Computed values

TiN(100) (clean surface), reaction [C4H9S]* + Ru(cymene)(chd) → [C4H9S]Ru(cymene)* + chd (Ru(cymene)(chd) = (1,3-cyclohexadiene)(p-cymene)ruthenium) at a full inhibitor layer of butanethiol (bound by BuSH → C4H9S* + ½ H2; 5.6 per nm²), surface cell area 1.78 nm², p = 10 Pa / transition-state theory on r2SCAN+rVV10 (remark: not checked against measurements; from a constrained structure, not a true saddle; its electronic state is in doubt; the reference layer relaxed to a lower form; with estimated vibrations) / activation energy for reaction out of the adsorbed state from the Arrhenius equation at 250 °C: 6.47 eV / log10 of the first-order pre-exponential factor for reaction of the adsorbed species in s⁻¹ at 250 °C: 12.6 / log10 of the forward rate constant from the adsorbed state (s⁻¹) at 250 °C: -49.7 / log10 of the reaction probability per impingement at T = 250 °C: -64.5
bare Ru(10-10), reaction Hf(NMe2)4 → C8H23HfN4* + H* (by C-H scission; Hf(NMe2)4 = tetrakis(dimethylamido)hafnium) at a full inhibitor layer of (dimethylamino)trimethylsilane (bound by SiMe3(NMe2) → SiC5H14N* + ½ H2; 2.2 per nm²), less one molecule per cell,, 0.92 nm² cell / r2SCAN+rVV10 (remark: r2SCAN+rVV10's magnetism here may be an artefact) / transition-state Bader charge of the reacting Ru atom: 0.04 e / transition-state Bader charge of the reacting C atom: 0.24 e / transition-state Bader charge of the reacting H atom: -0.05 e
hydroxylated monoclinic HfO2(-111), with 2.3 terminal OH and 2.3 bridging OH per nm², reaction BuSH → SBu* + H* (by S-H scission; BuSH = butanethiol), 1.31 nm² cell, gas at 10 Pa / transition-state theory on HSE06-D3(BJ)//r2SCAN+rVV10 (remark: r2SCAN+rVV10 missed its lab check on sticking probabilities; the product can fall back, so it assumes a further step that takes 1 s; with estimated vibrations) / log10(net TOF / s⁻¹) at 150 °C, without competing reactions: -0.2 / log10(net TOF / s⁻¹) at 250 °C, without competing reactions: -1.8 / log10(net TOF / s⁻¹) at 350 °C, without competing reactions: -3.7 / log10(net TOF / s⁻¹) at 450 °C, without competing reactions: -5.2
α-cristobalite SiO2(101) with 4.9 Cl per nm², RuO4 adsorbed, 1.63 nm² cell / r2SCAN+rVV10 / Δμz of the cell on adsorption, with z along the outward normal and positive meaning positive end outward: -0.03 e Å / zero-point energy correction to the adsorption energy: 0.02 eV / harmonic entropy change of adsorption, ΔS_ads(250 °C, 1 bar): -136 J/(mol K)
bare W(110), reaction MoO2(acac)2 → C10H13MoO6* + H* (by C-H scission; MoO2(acac)2 = bis(acetylacetonato)dioxomolybdenum) at a full inhibitor layer of acetic acid (bound by AcOH → C2H3O2* + ½ H2; 7.4 per nm²), less one molecule per cell,, 1.48 nm² cell / r2SCAN+rVV10 / C–H distance of the forming or breaking bond in the activated complex: 1.63 Å / H–W distance of the forming or breaking bond in the activated complex: 1.90 Å / C–W distance of the forming or breaking bond in the activated complex: 2.69 Å
amorphous Si3N4 with 4.3 NH2 and 4.3 NH per nm², reaction N-H* + Ru(EtCp)2 → N-Ru(EtCp)* + EtCpH (Ru(EtCp)2 = bis(ethylcyclopentadienyl)ruthenium) at a full inhibitor layer of phenol (bound by phenol → C6H5O* + H*; 1.7 per nm²), 1.16 nm² cell / r2SCAN+rVV10 (remark: one patch of a glass that a learned potential made; the slab has a lower form) / H–C distance of the forming or breaking bond in the activated complex: 1.34 Å / Ru–N distance of the forming or breaking bond in the activated complex: 2.15 Å / N–H distance of the forming or breaking bond in the activated complex: 1.39 Å / rTS(Ru–C), shortest of 5 reacting contacts: 2.17 Å / reacting Ru-C distance at the transition state, longest of 5: 3.24 Å
Mo(110)-(2×1)-O (0.5 ML, threefold hollow sites), reaction Ru(EtCp)2 → C14H17Ru* + H* (by C-H scission, with the H going to the surface's O; Ru(EtCp)2 = bis(ethylcyclopentadienyl)ruthenium), A = 1.12 nm² per cell / r2SCAN+rVV10 (remark: not checked against measurements) / E(adsorbed products) − E(separated reactants): -0.97 eV
bare Cu(111) slab, bis(ethylcyclopentadienyl)ruthenium adsorbed on a full inhibitor layer of 1,3-diisopropylimidazol-2-ylidene (bound by IiPr → IiPr*; 1.3 per nm²), less one molecule per cell,, A = 1.48 nm² per cell / rev-vdW-DF2//r2SCAN+rVV10 (remark: not checked against measurements) / E_ads of the molecule (negative = bound): -1.03 eV
amorphous Al2O3 with 7.2×10¹⁴ OH/cm², reaction [C6H6N]* + GaCl3 → Cl* + [C6H6N]GaCl2 at a full inhibitor layer of aniline (bound by aniline + OH* → C6H6N* + H2O; 4.5 per nm²), less one molecule per cell,, surface cell area 1.11 nm², p = 10 Pa / transition-state theory on optB88-vdW//r2SCAN+rVV10 (remark: not checked against measurements; from a constrained structure, not a true saddle; one patch of a glass that a learned potential made; the slab has a lower form; with estimated vibrations) / log10(net TOF / s⁻¹) at 150 °C, without competing reactions: -0.5 / log10(net TOF / s⁻¹) at 250 °C, without competing reactions: 1.3 / log10(net TOF / s⁻¹) at 350 °C, without competing reactions: 1.3